{"formula": "BaAlSiH", "sg": "P3m1", "case": "+2% biaxial strain in the (10-10) plane", "xc": "GW (G0W0 from PBE)", "remark": "doubtful: the step to a band edge, which was taken from another method's bands, may not hold here", "calculated band-gap energy [eV]": 1.04}
{"formula": "Ge2Bi2O5", "sg": "No. 164", "xc": "DFT (r2SCAN)", "calculated band-gap energy [eV]": 0.00}
{"formula": "MgHgZnS3", "sg": "P3m1", "case": "on the lattice of CdHgZnS3", "xc": "GLLB-SC", "calculated band-gap energy [eV]": 2.02}
{"formula": "LaScGeI2", "case": "2D sheet, cell parameters taken from LaYGeI2", "xc": "DFT (PBE)", "calculated band-gap energy [eV]": 0.37}
{"formula": "Sc2V2PtCu", "sg": "No. 123", "case": "P = 12 GPa", "xc": "DFT (LDA)", "calculated band-gap energy [eV]": 0.00}
{"formula": "Sr2TiSnO6", "sg": "No. 123", "case": "P = 4 GPa", "xc": "HSE06+D3(BJ)-ATM", "calculated band-gap energy [eV]": 3.51}
{"formula": "Ge2S3Te", "sg": "Ima2", "xc": "DFT (PBE)", "calculated band-gap energy [eV]": 0.00}
{"formula": "MgZnGeSiO6", "sg": "No. 146", "xc": "GW (G0W0 from PBE)", "calculated band-gap energy [eV]": 5.52}